DFT results

Within r²SCAN, Co7Al3 in C2/m is found to have a shear modulus G of 108 GPa and a Young's modulus of 271 GPa.